Simulation summary

compound, space group, functional, elastic constant (C44) [GPa], elastic constant (C55) [GPa], elastic constant (C66) [GPa], elastic constant (C15) [GPa], elastic constant (C25) [GPa], elastic constant (C35) [GPa]
BaRhSn, C2/m, r²SCAN, 19.8, 17.8, 33.3, 7.9, 14.3, -9.0